DFT results

compound & symmetry & case & method & mean atomic volume [Å^3/atom] \\
\hline
AgCu & P3m1 & -1.5% biaxial strain in the (11-20) plane & r2SCAN meta-GGA & 14.4 \\